Formula, Space group, System, Functional, Remark, Result
bare (111)-oriented iridium surface, -, "N atom (in a molecule with no bond to the surface; bonded to H and 2 Si) of intact adsorbed SiMe3(NHSiMe3), coverage 0.98 × 10¹⁴ cm⁻²", RPBE ΔSCF on r²SCAN+rVV10 geometries, "not checked against measurements; at best metastable, as a reacted form is lower", "core-level N 1s binding-energy shift (relative to N bonded to H and 2 Si in gaseous SiMe3(NHSiMe3), after adding the adsorbate-free surface's work function) -0.90 eV"
bare (111)-oriented copper surface, -, "surface Cu atom (bonded to 9 Cu, and to As of the adsorbate; 0.1 Å above the adsorbate-free surface's top heavy atom) beside intact adsorbed As(NMe2)3, coverage 1.14 × 10¹⁴ cm⁻²", r²SCAN ΔSCF on r²SCAN+rVV10 geometries, "its lab check passed, but had no case like this", "Cu 2p3/2 core-level binding energy (CLBE, Fermi-level reference, aligned to one measured peak) 933.07 eV; Cu 2p3/2 BE shift from the substrate signal 0.27 eV; initial-state component of the Cu 2p3/2 binding energy shift with respect to the substrate line 0.38 eV; final-state component of the Cu 2p3/2 CLS (referenced to the substrate line) -0.11 eV"
"elementary step NiCl2* → NiCl* + Cl* on NiAl(110) (Al/Ni termination, C2H5 precoverage 5.3 nm⁻²)", -, 0.94 nm² of surface per periodic cell, harmonic transition-state theory on optB88-vdW//rev-vdW-DF2, "the same calculation in rev-vdW-DF2 missed its lab check on clean surfaces' barriers; an adsorbed state may be short-lived; the layer rearranges into a lower form than its reference; the layer has a lower arrangement that the search missed; the saddle has no imaginary mode on a rigid slab; counts from the reactant's rearranged layer; the top may be too high, as its layer is in a higher form than the reactant's", "log10 of the reverse rate constant in s⁻¹ at 300 °C, per site at unit coverages 2.5"
MgZnSe2, P-4m2, "Sn on Zn's site, an ordered alloy, with the pure elements as reservoirs", rev-vdW-DF2 with HSE06 band edges, not checked against measurements, ΔH_f (E_F = E_VBM + E_g/2) 1.63 eV; stable charge state q at midgap E_F 1 e
pre-reaction complex of the gas-phase insertion NiCl2 + SiCl2 → Ni(SiCl3)Cl, -, in the S = 1 spin state, ωB97X-D3(BJ), -, length of the Ni–Cl bond that is cleaved in the reaction 2.37 Å; bond order (Mayer) of the Ni–Cl bond broken on going from reactants to products 0.47; distance between the Ni and Si atoms that become bonded in the reaction 2.84 Å; nickel-silicon bond order from Mayer analysis for the bond that the reaction forms 0.08; distance between the Si and Cl atoms that become bonded in the reaction 2.25 Å; silicon-chlorine bond order from Mayer analysis for the bond that the reaction forms 0.80
amorphous Al2O3 surface with an F coverage of 7.2 nm⁻², -, "ligand transfer F* + B(CH3)3 → CH3* + BF(CH3)2, which hands CH3 to a top Al atom (originally bonded to 2 O and 2 F), simulation cell with a 1.11 nm² cross-section parallel to the surface", rev-vdW-DF2//r²SCAN+rVV10, "not checked against measurements; one patch of a glass that a learned potential made; the surface is metastable, as it has a lower form", "E_ads before reaction (negative = bound) -0.37 eV; energy of the separated products relative to the separated reactants 0.21 eV; reaction energy from the separated reactants to the adsorbed products, before desorption 0.06 eV; desorption energy of the volatile product 0.16 eV"
ferroelectric orthorhombic hafnium oxide, -, "Sr(Hf)-Sr(Hf) associate, charge -1, spin 1/2, about C1 symmetry, nucleus: Hf with 7 O at 2.04 to 2.22 Å, 2.1 Å from the atom with the most spin", PBEsol on HSE06 geometries, the electron may be partly the host's own; the isotropic part lacks core polarization, Hf-177 isotropic HFCC -17.5 MHz; dipolar ¹⁷⁷Hf hyperfine coupling constant T (A∥ = a_iso + 2T) 1.20 MHz
ordered Hf0.5Zr0.5O2, "Pc, #7", "Vac(Hf), spin state with total moment 0 μB for defect charge 0 and 1 μB for defect charge -1", DD-r²SCAN, the same atoms are lower as another defect, ΔQ (0/-1) 6.04 amu^½ Å; largest atomic displacement between the 0 and -1 charge states 1.02 Å